First-principles data

Crystal	Case	Method	Remark	Result
Ca/Si co-substituted wurtzite Al₀.₆₇Sc₀.₃₃N with cation-site fractions of 2.08% Ca and 2.08% Si	zero stress, single Al₃₀Sc₁₆SiCaN₄₈ SQS, lowest-energy unconstrained switching path found, 48 f.u. reversed	HSE06 on r2SCAN+rVV10 geometries	not checked against measurements	switching barrier 67.6 meV per formula unit
HfO₂:Y (Pca2₁, Y on 12.5% of cation sites, 3.12% of O sites vacant for charge balance), dopants filling adjacent (010) cation planes in turn	mechanically free, Hf₂₈Y₄O₆₂ cell, lowest of the unconstrained pathways found for reversing the polarization of 32 formula units	r2SCAN+rVV10	not checked against measurements	switching barrier 46.6 meV per formula unit
Pca2₁ Hf₀.₅Zr₀.₅O₂ with 6.25% Sr on cation sites, compensated by vacancies on 3.12% of O sites	film orientation (001), 0% biaxial strain, single quasi-random Hf₁₅Zr₁₅Sr₂O₆₂ supercell, lowest unconstrained path located for switching 32 formula units	PBEsol	not checked against measurements	switching barrier 27.0 meV per formula unit
Pca2₁ HfO₂ with 6.25% Sc on cation sites, compensated by vacancies on 1.56% of O sites	(111) epitaxial film, biaxial strain of -1%, alloy modelled by one Hf₃₀Sc₂O₆₃ SQS, spatially uniform switching by oxygen transit through the metal planes, via Pbcm	HSE06 on r2SCAN+rVV10 geometries	not checked against measurements	switching barrier 187.1 meV per formula unit
polar orthorhombic (Pca21) Hf0.5Zr0.5O2 with Sc on 6.25% of the cation sites and H on 3.12% of the anion sites	stress-free, one quasi-random Hf15Zr15Sc2O62H2 cell, uniform polarization reversal through the tetragonal structure	LDA	not checked against measurements	switching barrier 52.6 meV per formula unit; energy of the reversed state relative to the start, with the dopants left in place 7.4 meV per formula unit; spontaneous polarization (half the charge switched along c) 53.8 μC/cm²
Pca2₁ HfO₂ with 6.25% Y on cation sites, compensated by vacancies on 1.56% of O sites	(111) epitaxial film, biaxial strain of -2%, alloy modelled by one Hf₃₀Y₂O₆₃ SQS, spatially uniform switching by oxygen transit through the metal planes, via Pbcm	r²SCAN	not checked against measurements	switching barrier 163.5 meV per formula unit; energy of the reversed state relative to the start, with the dopants left in place 9.0 meV per formula unit; spontaneous polarization (half the charge switched along c) 67.4 μC/cm²
wurtzite ZnS with 33.3% Cd on the cation sublattice	unstressed, one Zn₃₂Cd₁₆S₄₈ SQS, uniform polarity inversion across the flat-layer hexagonal state	PBEsol	not checked against measurements	switching barrier 286.8 meV per formula unit; energy of the reversed state relative to the start, with the dopants left in place 0.1 meV per formula unit; spontaneous polarization (half the charge switched along c) 60.5 μC/cm²